DFT results

* Cs$_3$NaTiO$_4$ (#19), temperature: 300: Boltzmann equation in PET-MAD, on a structure that the potential relaxed and DFT didn't ratio of coherences' conductivity κ$_C$ to total lattice thermal conductivity at room temperature (Boltzmann equation, machine-learned force field) 56 %, Γ$_{4ph}$/Γ$_{total}$ of heat-carrying modes (300 K, BTE, ML potential) 21 %, Λ at κ$_{cum}$/κ$_L$ = 0.5 (MLP-based phonon BTE, 300 K) 1.4 nm
* SrPtO2 (C2/m), temperature: 300: Boltzmann equation in PET-MAD, on a structure that the potential relaxed and DFT didn't ratio of coherences' conductivity κ$_C$ to total lattice thermal conductivity at room temperature (Boltzmann equation, machine-learned force field) 1 %, Γ$_{4ph}$/Γ$_{total}$ of heat-carrying modes (300 K, BTE, ML potential) 8 %, Λ at κ$_{cum}$/κ$_L$ = 0.5 (MLP-based phonon BTE, 300 K) 40.2 nm